DFT results

According to r²SCAN, Sr₂Pt₄SnSb₃ (P-4m2, tetragonal) has an E_f of -0.86 eV atom⁻¹.